Calculated properties

monoclinic BiSb3Te6 (Cm) by MACE-MPA-0+D3(BJ) (machine-learned potential) -> ΔEf -0.17 eV atom⁻¹
orthorhombic NiCoB2 (Amm2) by GGA-PBE (remark: doubtful: it includes the strain energy of another functional's geometry) -> ΔEf -0.30 eV atom⁻¹
monoclinic Sn2InAlCu2O8 (C2/m) by SevenNet-0 (machine-learned potential) -> ΔEf -1.43 eV atom⁻¹
Ga3AlTe2Se2, two-dimensional (2D) nanosheet by PET-OMAD-S (machine-learned potential) -> ΔEf -0.40 eV atom⁻¹
rhombohedral Al2NP (R3m) by rVV10 (remark: doubtful: it includes the strain energy of another functional's geometry) -> ΔEf -0.74 eV atom⁻¹
Si5GeC2 (I-42m) by GGA-PBEsol -> ΔEf 0.27 eV atom⁻¹
trigonal Cu2Au (P-3m1) by PET-OMat-S (machine-learned potential) -> ΔEf 0.04 eV atom⁻¹
rhombohedral AlInAsSb (R3m) by GGA-PBE (remark: doubtful: it includes the strain energy of another functional's geometry) -> ΔEf -0.22 eV atom⁻¹